Calculated properties

an O vacancy with added H near the interface of amorphous HfO2 on amorphous In2O3, 2.0 Å into the amorphous HfO2 from interface 1 | DFT-HSE06 (remark: one site in one model; a lower structure may be missing; the passivant doesn't stay bonded at the defect; binding against interstitial H probably comes from the glass's unlike sites, not an attraction; not checked against measurements) | EB, positive when bound, relative to interstitial H 5.4 Å deep in amorphous HfO2, EF at the centre of the amorphous In2O3 gap 0.70 eV